Computed values

[DFT-HSE06] TaB (Cmcm): density of states within about 0.2 eV of the Fermi level = 0.191 states/eV per atom, mean Fermi velocity = 7.076 10⁵ m/s
[PET-OMAD-S (machine-learned potential)] In2AlP3 (Imm2, No. 44): volume = 23.6 Å³/atom
[DFT-HSE06] CsKNa2Te2 (P4mm, No. 99), +2.4% isotropic strain within the (110) plane: lattice constant a = 5.228 Å, lattice constant c = 8.680 Å, density = 3.315 g/cm³, mean distance to the nearest neighbour = 3.382 Å, shortest distance from K to its first shell of neighbours = 3.782 Å, longest distance from K to its first shell of neighbours = 3.976 Å
[WC] CeSeH (P6_3/mmc, No. 194): density of states within about 0.2 eV of the Fermi level = 2.070 states/eV per atom, spin polarisation near the Fermi level = 92.32 %, largest spin moment on one atom = 0.880 μB
[DFT-PBEsol] Hf2WAl3 (R-3m): phonon-limited resistivity at 300 K = 40.0 μΩ cm
[r2SCAN+rVV10] RuIr (Pmma, No. 51): density of states within about 0.2 eV of the Fermi level = 0.880 states/eV per atom, mean Fermi velocity = 5.232 10⁵ m/s
[DFT-PBEsol] InTiPt6 (P4/mmm, No. 123): lowest optical phonon at the zone centre (negative if imaginary) = 79.59 cm⁻¹, resistivity from phonons at 300 K (in the basal plane) = 25.42 μΩ cm, resistivity from phonons at 300 K (along c) = 25.43 μΩ cm, electron-phonon coupling constant λ = 0.219, electrons' mean free path at 300 K = 8.029 nm
[MACE-MPA-0 (machine-learned potential)] Li2BaCaP2 (P-3m1) (remark: without LO-TO splitting): highest zone-center phonon frequency = 370 cm-1
[DFT-HSE06] Cd3Cu3S2Se4 (P-3m1, No. 164): formation energy = -0.30 eV/atom
[PET-OMAD-S (machine-learned potential)] Sn5SSe2Te2 (R3m, No. 160): lowest optical phonon at the zone centre (negative if imaginary) = 19.25 cm⁻¹
[DFT-HSE06] Zr2MoPd (P4/mmm, No. 123), at the lattice parameters of Ti2MoPd: density of states within about 0.2 eV of the Fermi level = 0.403 states/eV per atom, mean Fermi velocity = 3.792 10⁵ m/s
[DFT (LDA)] BaSrO4 (Cmmm, No. 65), +0.5% isotropic strain within the (100) plane: energy relative to the unstrained cell = 0.455 meV/atom, mean in-plane stress, positive in tension = 0.995 GPa
[DFT-r2SCAN] NaLiIn2Te4 (I-4), +3% shear strain between [001] and [100] (remark: without LO-TO splitting): highest zone-center phonon frequency = 266 cm-1
[DFT-r2SCAN] VTiCN (R3m): lattice constant a = 2.963 Å, lattice constant c = 14.60 Å, density = 5.601 g/cm³, mean distance to the nearest neighbour = 2.082 Å, shortest distance from C to its first shell of neighbours = 2.057 Å, longest distance from C to its first shell of neighbours = 2.106 Å
[AM05] PtAl4Si (P4/mmm, No. 123): volume = 17.3 Å³/atom
[PBEsol+DMFT] Sn2WMoSe8 (P3m1), on the lattice of Sn2WMoS8: largest lasting moment of a d shell in the paramagnet = 0.000 μB, largest instantaneous moment of a d shell = 1.763 μB, mass enhancement of the quasiparticles = 1.003